- Al7P2As5 (space group Imm2), neutral V_As defect (site 3 of 3), pure-element reservoirs, 28-atom supercell: r²SCAN+D4 defect formation energy 4.50 eV
- B5PAs3Sb (space group R3m), neutral B-on-As antisite (site 3 of 3), 40-atom cell, from the pure elements: DFT-r2SCAN (remark: doubtful) defect formation energy 2.48 eV
- In5Al3As8 (space group Pm), neutral V_As defect (site 8 of 8), pure-element reservoirs, 32-atom supercell: DFT (LDA) (remark: doubtful: it includes the strain energy of another functional's geometry) defect formation energy 3.01 eV
- La2ScTe2S2 (space group I4/mmm), neutral Te-on-S antisite, 35-atom cell, from the pure elements: DFT-HSE06 (remark: doubtful: it includes the strain energy of another functional's geometry) defect formation energy 2.33 eV